{"compound": "Cd₄MgO₅", "space_group": "I4/mmm", "system": "(110) facet, thickness t = 6.9 Å", "method": "GGA-PBEsol", "surface energy [J/m2]": 0.6}
{"compound": "GaInNSb", "space_group": "Pmn2₁", "system": "(100) facet, thickness t = 7.6 Å", "method": "GAM", "ionization energy [eV]": 4.8}
{"compound": "Ga₂PdRu", "space_group": "P4/mmm", "method": "r²SCAN", "density of states within about 0.2 eV of the Fermi level [states/eV per atom]": 0.227, "mean Fermi velocity [10⁵ m/s]": 7.799}
{"compound": "InCuPd₂", "space_group": "P3m1", "method": "HISS", "calculated band gap [eV]": 0.0}
{"compound": "TaAl₂NaO₆", "space_group": "R3̄", "method": "SevenNet-0 (machine-learned potential)", "formation energy [eV/atom]": -2.7}
{"compound": "CaAg2In", "space_group": "P63/mmc", "system": "(10-10) surface, 12.3 Å film", "method": "SOGGA", "remark": "doubtful: it includes the strain energy of another functional's geometry", "surface energy [J/m2]": 1.1}
{"compound": "Y₂CI₂", "space_group": "P3̄m1", "method": "MGGAC", "calculated widest gap near the Fermi level [eV]": 1.076, "calculated gap between filled and empty levels [eV]": 1.076}
{"compound": "Sr₆N₂OF₃", "space_group": "C2/m", "method": "HSE", "density of states within about 0.4 eV of the Fermi level [states/eV per atom]": 0.224}
{"compound": "Ni₃Ru₄", "space_group": "C2/m", "system": "(001) facet, thickness t = 15.2 Å", "method": "LDA", "density of states within about 0.2 eV of the Fermi level [states/eV per atom]": 1.188}
{"compound": "W2Nb2V3CrC6", "space_group": "Pm", "method": "r²SCAN", "volume [Å³/atom]": 11}
{"compound": "AlCu₂Pt₄Ru", "space_group": "P4/mmm", "system": "neutral aluminum on the copper site (next to 4 Al and 8 Pt), 32-atom supercell, referenced to the pure elements", "method": "GGA-PBEsol", "formation energy [eV]": -1.6}
{"compound": "In₂Pt₄YCa", "space_group": "P6̄m2", "system": "(112̄0) facet, thickness t = 11.3 Å", "method": "HSE", "work function [eV]": 3.9}
{"compound": "PtK₂TeSe", "space_group": "C2/m", "method": "MS-PBEl", "energy of mixing from K2PtTe2 and K2PtSe2 in the Immm structure [meV/atom]": 14.98}
{"compound": "Sn₂HfSiO₈", "space_group": "I4̄m2", "system": "neutral silicon monovacancy, 48-atom supercell, referenced to the pure elements", "method": "MACE-MPA-0 (machine-learned potential)", "formation energy [eV]": 13.0}
{"compound": "MgAg8Sn2", "space_group": "C2/m", "method": "HSE12s", "calculated band gap [eV]": 0.0}
{"compound": "AlCuNi₂", "space_group": "I4̄m2", "system": "(100) facet, thickness t = 7.1 Å", "method": "GGA-PBEsol", "surface energy [J/m2]": 2.2}
{"compound": "CuSbSe", "space_group": "Pnma", "system": "(010) facet, thickness t = 8.2 Å", "method": "r²SCAN", "work function [eV]": 5.0}
{"compound": "La3AuGa3Ge2", "space_group": "P-62m", "method": "PET-MAD-S 1.6 (machine-learned potential)", "formation energy [eV/atom]": -0.7}
{"compound": "Ga₂ZnO₄", "space_group": "Imma", "system": "zinc-site magnesium, 1 of 4 replaced", "method": "r2SCAN50", "calculated widest gap near the Fermi level [eV]": 7.531, "calculated gap between filled and empty levels [eV]": 7.531}
{"compound": "Al₄ZnCu₃La₂", "space_group": "P4̄m2", "system": "neutral aluminum monovacancy (site 2 of 3), 30-atom supercell, referenced to the pure elements", "method": "HSE", "remark": "doubtful: it includes the strain energy of another functional's geometry", "formation energy [eV]": 2.2}
{"compound": "ScYAsTe", "space_group": "R3m", "system": "(112̄0) facet, thickness t = 10.0 Å", "method": "GGA-PBEsol", "work function [eV]": 3.5}
{"compound": "Zn₄P₆N₁₂Se", "space_group": "I4̄3m", "system": "neutral selenium on the phosphorus site, supercell of 46 atoms", "method": "GGA-PBEsol", "net spin moment of the cell [μB]": 1, "largest spin moment on one atom [μB]": 0.138}
{"compound": "Zn₄Hg₈Se₆Te₃S₃", "space_group": "Cm", "method": "PET-MAD-S 1.6 (machine-learned potential)", "shear modulus (Hill average) [GPa]": 15.89, "Young's modulus (Hill average) [GPa]": 42.68, "highest zone-centre vibration of the computed cell [cm⁻¹]": 263.1, "energy of mixing from Hg4Zn2Se3Te3 and Hg4Zn2Se3S3 in the P3m1 structure [meV/atom]": 3.698, "Poisson's ratio (Hill average)": 0.343, "longitudinal speed of sound in a polycrystal [km/s]": 3.074}
{"compound": "wolframite-type ScNbO4", "space_group": "P2/c", "system": "Mn substituting for Nb, 1 in 4", "method": "HSE", "lattice constant a [Å]": 4.778, "lattice constant b [Å]": 5.591, "lattice constant c [Å]": 5.069, "mean distance from the doped site to its 6 nearest neighbours [Å]": 1.883, "change in volume per atom [%]": -2.433}